Calculated properties

dolomite-type SrSn(BO3)2 (R-3); r2SCAN+rVV10; magnetic moment 0.0 μ_B/atom